Computed values

## AlAs2Ga2Sb (I-4m2), (100) surface plane, 6.3 Å thick
MACE-MPA-0 (machine-learned potential) results
specific surface energy: 0.52 J m⁻²

## GaPRu2 (P21), (100) surface plane, 9.5 Å thick
PBE results
specific surface energy: 1.89 J m⁻²

## TiAlC2 (R-3m), (10-10) surface, 4.4 Å film
PBE results
specific surface energy: 2.28 J m⁻²

## monoclinic ClKO3, (010) surface plane, 16.8 Å thick
r²SCAN+D3(BJ) results
remark: doubtful: it includes the strain energy of another functional's geometry
specific surface energy: 0.31 J m⁻²

## In (P63/mmc), (0001) surface plane, 19.0 Å thick
WC results
remark: doubtful: it includes the strain energy of another functional's geometry
specific surface energy: 0.43 J m⁻²
experimental value: In (I4/mmm): mean surface energy 0.63 J/m² (generally measured just below melting point)

## CoIrSi2 (P21), (001) surface plane, 9.2 Å thick
r2SCAN results
specific surface energy: 1.61 J m⁻²

## FeNi2Pd2Pt (C2), (100) surface plane, 8.7 Å thick
r2SCAN results
remark: doubtful: it includes the strain energy of another functional's geometry
specific surface energy: 1.65 J m⁻²

## AgCuSn (I4/mmm), (001) surface plane, 6.4 Å thick
r2SCAN results
specific surface energy: 0.46 J m⁻²

## PdPtSi2 (Pmc21), (010) surface plane, 12.2 Å thick
vdW-DF results
remark: doubtful: it includes the strain energy of another functional's geometry
specific surface energy: 1.69 J m⁻²

## B1 BrNa, (110) surface plane, 4.2 Å thick
PBEsol results
specific surface energy: 0.25 J m⁻²
experimental value: BrNa (Fm-3m): surface energy 0.178 J/m² ((001) face, extrapolated to 0 K, cleavage or contact angle)

## K2CdSiSe4 (I-4), (100) surface, 7.5 Å film
MACE-MPA-0 (machine-learned potential) results
specific surface energy: 0.19 J m⁻²

## NV (F-43m), (110) surface plane, 10.8 Å thick
MACE-MPA-0 (machine-learned potential) results
specific surface energy: 1.16 J m⁻²